formula, symmetry, theory, result
Au₆K₄S₅, "P6̄2c, #190", r²SCAN+rVV10, bulk modulus B 27 GPa
Mn2Pd9Al, P4/mmm, r2SCAN meta-GGA, Fermi-level DOS projected onto Mn 3d orbitals (per eV per Mn atom) 0.21; Fermi-level DOS projected onto Pd 4d orbitals (per eV per Pd atom) 0.81; Fermi-level DOS projected onto Al 3p orbitals (per eV per Al atom) 0.18
In₄LaCa₃, "P4/mmm, #123", r2SCAN meta-GGA, interband part of Im ε(ω) at a photon energy of 0.5 eV 52; interband part of Im ε(ω) at a photon energy of 0.75 eV 33; interband part of Im ε(ω) at a photon energy of 1 eV 24; interband part of Im ε(ω) at a photon energy of 1.25 eV 23; interband part of Im ε(ω) at a photon energy of 1.5 eV 26; interband part of Im ε(ω) at a photon energy of 2 eV 17
CaNbO2N, Pmc21, r²SCAN+SOC, SOC-induced valence-band spin splitting 0.00 meV; magnitude of the conduction-band spin splitting 13 meV; spin-splitting coefficient α for conduction electrons 0.19 eV Å
C₁₀H₁₀N₈, "P2₁/c, #14", r²SCAN+rVV10, stiffness matrix element C46 2.6 GPa
TlCu₂O₁₀Se₂, "C2/m, #12", r2SCAN meta-GGA, net spin magnetisation including spin-orbit coupling 1.00 μB per formula unit
NpRb₂I₄Cl₂, "C2/m, #12", r²SCAN+rVV10, total magnetic moment per atom 0.0 μ_B/atom
AuPd₃La₂P₄, "P4̄m2, #115", r2SCAN meta-GGA, interband part of Im ε(ω) at a photon energy of 3 eV 12; interband part of Im ε(ω) at a photon energy of 5 eV 7.6